Ca2H2O3 in No. 164, -0.8% [11-20] uniaxial strain / DFT (LDA) / electron effective mass m*: 0.50 m_e
ordered Cd0.2Zn0.8S0.4Se0.6 in No. 160, +2.4% equibiaxial strain in (0001) / M05 / calculated smallest valence-to-conduction band gap at the same k-point: 3.092 eV